DFT results

We ran r²SCAN+rVV10 on C8H10CoN4O6S2 (space group P-1) and found that its rms displacement at 298 K (O, a) is 0.147 Å, its rms displacement at 298 K (O, b) is 0.143 Å, its rms displacement at 298 K (O, c) is 0.114 Å, its rms displacement at 298 K (N, a) is 0.121 Å, its rms displacement at 298 K (N, b) is 0.117 Å and its rms displacement at 298 K (N, c) is 0.097 Å.
We ran r2SCAN meta-GGA on Ge2ON2 (space group Imm2) and found that its rms displacement at 298 K (N, a) is 0.061 Å, its rms displacement at 298 K (N, b) is 0.093 Å and its rms displacement at 298 K (N, c) is 0.073 Å.